Tm3Sb (space group P4_2/n, tetragonal); r2SCAN+rVV10; total magnetization excluding 4f moments: 0.69 μB per formula unit; non-4f contribution to the magnetisation: 0.072 T; degree of spin polarisation at the Fermi energy in per cent (4f moments omitted): -3